DFT results

We ran B2GP-PLYP-D3(BJ)//ωB97X-D3(BJ) on the gas-phase dissociative electron attachment e⁻ + 1-C4F8 → C2F5⁻ + C2F3 (parent molecule: octafluoro-1-butene) (remark: not checked against measurements) and found that its minimum energy thermochemically required for the reaction at 0 K is 2.71 eV.
When the gas-phase ion-pair formation e⁻ + IrCp(CO)(OH2) → IrCp(CO)⁻ + H2O⁺ + e⁻ is calculated with ωB97M-V//ωB97X-D3(BJ) (remark: not checked against measurements), the minimum energy thermochemically required for the reaction at 0 K is 11.79 eV.
When the gas-phase dissociative ionization e⁻ + SiFBr → SiBr⁺ + F + 2 e⁻ is calculated with r2SCAN-D4//ωB97X-D3(BJ) (remark: not checked against measurements), the minimum energy thermochemically required for the reaction at 0 K is 13.60 eV.
We ran PBE0-D3(BJ)//ωB97X-D3(BJ) on the gas-phase dissociative ionization e⁻ + CF3SO3H → CF3SO3⁺ (rearranged) + H + 2 e⁻ (parent molecule: trifluoromethanesulfonic acid) (remark: not checked against measurements) and found that its minimum energy thermochemically required for the reaction at 0 K is 13.09 eV.